DFT (r2SCAN) gives rhombohedral ordered AlSb₀.₇₅As₀.₂₅ [R3̄m] (under an applied pressure of 3 GPa) a DOS near EF (about ±0.2 eV) of 0.379 states/eV per atom.

DFT (r2SCAN) predicts that tetragonal VCrW [I4mm] has a DOS near EF (about ±0.2 eV) of 0.460 states/eV per atom and an avg. Fermi velocity vF of 6.066 10⁵ m/s.

LAK predicts that tetragonal TaNi₆Cd [P4/mmm] (lattice parameters set to TaNi₆In values) has a DOS near EF (about ±0.2 eV) of 0.838 states/eV per atom.

AM05 predicts that TiMoC [R-3m] has a DOS near EF (about ±0.2 eV) of 0.868 states/eV per atom.